According to rev-vdW-DF2, Fr2Ta3O5Cl7 in Amm2, #38 (NSP calculation) has a volumetric mass density of 5.33 g cm⁻³.

At the r2SCAN level, Nb2O3 in P4/m, #83 shows an E_f of -2.5 eV per atom.

At the G0W0 from r²SCAN level, Na3MgNbO5 in C2/m, #12 shows a calculated Eg,dir − Eg (G0W0, no excitonic effects) of 0.00 eV.

At the r²SCAN+rVV10 level, Rb2AgTaSe4 in Fddd shows a calculated band gap of 2.4 eV.